DFT results

Li2NaPb (Fm-3m) | DFT-PBEsol | mean density of states in a window of roughly ±0.2 eV centred on EF 0.420 states/eV per atom | Fermi velocity averaged over the Fermi surface 6.498 10⁵ m/s
cubic copper vanadium selenide CuV₂Se₄ (#227) | HSE03 (remark: not the ground state) | theoretical energy band gap 0.00 eV